Computed values

(100)-oriented tetragonal BaFe2P2 surface (space group I4/mmm), 7.6 Å slab by revPBE (remark: doubtful) -> electronic DOS in a window of about ±0.2 eV centered on the Fermi energy 1.222 states/eV per atom
hexagonal MnBi (space group P6_3/mmc) by PBEsol -> electronic DOS in a window of about ±0.2 eV centered on the Fermi energy 0.510 states/eV per atom, spin polarisation near the Fermi level 2.27 %, maximum local spin moment 3.397 μB; vs experiment: ordered moment 4 μB (low-temperature phase, NiAs type, for Mn, 10 K, neutron diffraction)
(010)-oriented monoclinic TiVSi4 surface (space group P2/c), 16.9 Å slab by rev-vdW-DF2 -> electronic DOS in a window of about ±0.2 eV centered on the Fermi energy 0.643 states/eV per atom
In2PSb (space group R-3m), (11-20) surface, 8.0 Å film by r²SCAN -> electronic DOS in a window of about ±0.2 eV centered on the Fermi energy 0.344 states/eV per atom
NbPS (space group Immm), (001) surface, 5.9 Å film by LDA -> electronic DOS in a window of about ±0.2 eV centered on the Fermi energy 0.498 states/eV per atom
FeAl, slab cut parallel to the (110) plane, ~8 Å thick, outermost Al replaced by Rh by PBEsol -> electronic DOS in a window of about ±0.2 eV centered on the Fermi energy 1.074 states/eV per atom, spin polarisation near the Fermi level -45.98 %, maximum local spin moment 2.962 μB
1T-TiSe2 (space group P-3m1), sheet, 3 layers by r2SCAN+D3(BJ) -> electronic DOS in a window of about ±0.2 eV centered on the Fermi energy 0.222 states/eV per atom
PtPdAuIn (space group Pmm2), (110) surface, 9.5 Å film by PBE -> electronic DOS in a window of about ±0.2 eV centered on the Fermi energy 0.389 states/eV per atom
GeTe, slab cut parallel to the (100) plane, ~12 Å thick, outermost Ge replaced by Cd by LDA -> electronic DOS in a window of about ±0.2 eV centered on the Fermi energy 0.343 states/eV per atom
PtPdSi2 (space group Pmc21), (010) surface, 18.3 Å film by vdW-DF -> electronic DOS in a window of about ±0.2 eV centered on the Fermi energy 0.414 states/eV per atom
(110)-oriented orthorhombic PtNiZn2 surface (space group Pmmm), 10.7 Å slab by revPBE -> electronic DOS in a window of about ±0.2 eV centered on the Fermi energy 0.383 states/eV per atom
(001)-oriented orthorhombic Nb3CN2 surface (space group Immm), 18.8 Å slab by PBEsol -> electronic DOS in a window of about ±0.2 eV centered on the Fermi energy 0.426 states/eV per atom
SrGe2, slab cut parallel to the (11-20) plane, ~8 Å thick, outermost Sr replaced by La by PBE -> electronic DOS in a window of about ±0.2 eV centered on the Fermi energy 0.556 states/eV per atom
(001)-oriented B1 CdO surface, 7.0 Å slab by PBEsol -> electronic DOS in a window of about ±0.2 eV centered on the Fermi energy 0.071 states/eV per atom
HfTiGeSi3 (space group C2), (100) surface, 8.6 Å film by PBE -> electronic DOS in a window of about ±0.2 eV centered on the Fermi energy 0.464 states/eV per atom
(001)-oriented body-centered cubic Nb surface, 13.2 Å slab by rev-vdW-DF2 -> electronic DOS in a window of about ±0.2 eV centered on the Fermi energy 1.088 states/eV per atom
L12 Ni3Pd (space group Pm-3m) by WC -> electronic DOS in a window of about ±0.2 eV centered on the Fermi energy 1.709 states/eV per atom, mean Fermi speed 2.558 10⁵ m/s, spin polarisation near the Fermi level -79.83 %, maximum local spin moment 0.740 μB
rhombohedral TaS2 (space group R-3m), 2D sheet, 1L nanosheet by PBE+D3(BJ) -> electronic DOS in a window of about ±0.2 eV centered on the Fermi energy 0.489 states/eV per atom
orthorhombic TiNiGe2 (space group Pmn2_1) by r²SCAN -> electronic DOS in a window of about ±0.2 eV centered on the Fermi energy 0.434 states/eV per atom
(11-20)-oriented hexagonal TiS surface (space group P-6m2), 6.4 Å slab by LDA -> electronic DOS in a window of about ±0.2 eV centered on the Fermi energy 0.980 states/eV per atom
L12 Fe3Ni by AM05 -> electronic DOS in a window of about ±0.2 eV centered on the Fermi energy 1.426 states/eV per atom, mean Fermi speed 2.495 10⁵ m/s, spin polarisation near the Fermi level -9.43 %, maximum local spin moment 2.177 μB
(11-20)-oriented hexagonal Sc4InGa surface (space group P-6m2), 9.9 Å slab by PBE -> electronic DOS in a window of about ±0.2 eV centered on the Fermi energy 1.264 states/eV per atom
rhombohedral Si2CGe (space group R3m) by PBE+rVV10L -> electronic DOS in a window of about ±0.2 eV centered on the Fermi energy 0.240 states/eV per atom, mean Fermi speed 8.236 10⁵ m/s
(11-20)-oriented rhombohedral Ti4CN3 surface (space group R-3m), 7.5 Å slab by PBE -> electronic DOS in a window of about ±0.2 eV centered on the Fermi energy 0.406 states/eV per atom
Ni, slab cut parallel to the (0001) plane, thickness t ≈ 8 Å by WC -> electronic DOS in a window of about ±0.2 eV centered on the Fermi energy 1.874 states/eV per atom, spin polarisation near the Fermi level -82.37 %, maximum local spin moment 0.699 μB
HfTa2O6 (space group P-3m1) by PBE -> electronic DOS in a window of about ±0.2 eV centered on the Fermi energy 0.288 states/eV per atom
B2 NiAl (space group Pm-3m) by PBE -> electronic DOS in a window of about ±0.2 eV centered on the Fermi energy 0.427 states/eV per atom, mean Fermi speed 6.887 10⁵ m/s
orthorhombic IrNiGe2 (space group Pmn2_1) by revPBE -> electronic DOS in a window of about ±0.2 eV centered on the Fermi energy 0.198 states/eV per atom
In (space group Fm-3m) by PBE+rVV10L -> electronic DOS in a window of about ±0.2 eV centered on the Fermi energy 0.473 states/eV per atom, mean Fermi speed 13.99 10⁵ m/s
(100)-oriented orthorhombic Pt2GeSi surface (space group Pmma), 4.9 Å slab by vdW-DF-C09 -> electronic DOS in a window of about ±0.2 eV centered on the Fermi energy 0.173 states/eV per atom
(10-10)-oriented hexagonal AuZnGa surface (space group P-62m), 6.3 Å slab by r²SCAN -> electronic DOS in a window of about ±0.2 eV centered on the Fermi energy 0.387 states/eV per atom
AlRu, slab cut parallel to the (110) plane, ~8 Å thick, outermost Al replaced by Ga by PBEsol -> electronic DOS in a window of about ±0.2 eV centered on the Fermi energy 0.929 states/eV per atom